{"formula": "CrRh5Zn2", "sg": "I4/mmm, #139", "xc": "DFT-r2SCAN", "volume-normalized absorption cross section of a small nanosphere in water (400–700 nm) [μm²/μm³]": 9.2, "volume-normalized absorption cross section of a small nanosphere in water (700–1350 nm) [μm²/μm³]": 2.8}
{"formula": "La2Ni3AgAs4", "sg": "P-4m2", "xc": "DFT-r2SCAN", "volume-normalized absorption cross section of a small nanosphere in water (400–700 nm) [μm²/μm³]": 16, "volume-normalized absorption cross section of a small nanosphere in water (700–1350 nm) [μm²/μm³]": 7.4}
{"formula": "Zr2GeSiSe2", "sg": "P-4m2", "xc": "DFT-r2SCAN", "volume-normalized absorption cross section of a small nanosphere in water (400–700 nm) [μm²/μm³]": 10, "volume-normalized absorption cross section of a small nanosphere in water (700–1350 nm) [μm²/μm³]": 6.1}
{"formula": "YPdGe3", "sg": "Cmmm", "xc": "DFT-r2SCAN", "volume-normalized absorption cross section of a small nanosphere in water (400–700 nm) [μm²/μm³]": 14, "volume-normalized absorption cross section of a small nanosphere in water (700–1350 nm) [μm²/μm³]": 4.2}
{"formula": "La3YAu2", "sg": "Pmc21", "xc": "DFT-r2SCAN", "volume-normalized absorption cross section of a small nanosphere in water (400–700 nm) [μm²/μm³]": 21, "volume-normalized absorption cross section of a small nanosphere in water (700–1350 nm) [μm²/μm³]": 4.5}
{"formula": "La4Sn2C", "sg": "I4/mmm", "xc": "DFT-r2SCAN", "volume-normalized absorption cross section of a small nanosphere in water (400–700 nm) [μm²/μm³]": 16, "volume-normalized absorption cross section of a small nanosphere in water (700–1350 nm) [μm²/μm³]": 6.0}
{"formula": "NbO2", "sg": "C2, #5", "xc": "DFT-r2SCAN", "volume-normalized absorption cross section of a small nanosphere in water (400–700 nm) [μm²/μm³]": 11, "volume-normalized absorption cross section of a small nanosphere in water (700–1350 nm) [μm²/μm³]": 12}
{"formula": "Pd5Al6", "sg": "Immm", "xc": "DFT-r2SCAN", "volume-normalized absorption cross section of a small nanosphere in water (400–700 nm) [μm²/μm³]": 29, "volume-normalized absorption cross section of a small nanosphere in water (700–1350 nm) [μm²/μm³]": 3.2}
{"formula": "YMg2Rh2", "sg": "P4/mbm, #127", "xc": "DFT-r2SCAN", "volume-normalized absorption cross section of a small nanosphere in water (400–700 nm) [μm²/μm³]": 13, "volume-normalized absorption cross section of a small nanosphere in water (700–1350 nm) [μm²/μm³]": 6.2}
{"formula": "SrZn2Ge2", "sg": "P4/nmm, #129", "xc": "DFT-r2SCAN", "volume-normalized absorption cross section of a small nanosphere in water (400–700 nm) [μm²/μm³]": 11, "volume-normalized absorption cross section of a small nanosphere in water (700–1350 nm) [μm²/μm³]": 7.3}
{"formula": "YPt2Cu3", "sg": "Imm2, #44", "xc": "DFT-r2SCAN", "volume-normalized absorption cross section of a small nanosphere in water (400–700 nm) [μm²/μm³]": 16, "volume-normalized absorption cross section of a small nanosphere in water (700–1350 nm) [μm²/μm³]": 3.9}
{"formula": "Mg2Ir5InSi2", "sg": "P4/mbm, #127", "xc": "DFT-r2SCAN", "volume-normalized absorption cross section of a small nanosphere in water (400–700 nm) [μm²/μm³]": 19, "volume-normalized absorption cross section of a small nanosphere in water (700–1350 nm) [μm²/μm³]": 6.0}
{"formula": "BaInSb", "sg": "Pnma, #62", "xc": "r2SCAN+rVV10", "volume-normalized absorption cross section of a small nanosphere in water (400–700 nm) [μm²/μm³]": 12, "volume-normalized absorption cross section of a small nanosphere in water (700–1350 nm) [μm²/μm³]": 4.0}
{"formula": "SrCuAg", "sg": "I-4m2, #119", "xc": "DFT-r2SCAN", "volume-normalized absorption cross section of a small nanosphere in water (400–700 nm) [μm²/μm³]": 32, "volume-normalized absorption cross section of a small nanosphere in water (700–1350 nm) [μm²/μm³]": 6.4}
{"formula": "DyCoC2", "sg": "Amm2", "xc": "DFT-r2SCAN", "volume-normalized absorption cross section of a small nanosphere in water (400–700 nm) [μm²/μm³]": 12, "volume-normalized absorption cross section of a small nanosphere in water (700–1350 nm) [μm²/μm³]": 8.2}
{"formula": "TiIrGa5", "sg": "P4/mmm, #123", "xc": "DFT-r2SCAN", "volume-normalized absorption cross section of a small nanosphere in water (400–700 nm) [μm²/μm³]": 14, "volume-normalized absorption cross section of a small nanosphere in water (700–1350 nm) [μm²/μm³]": 6.4}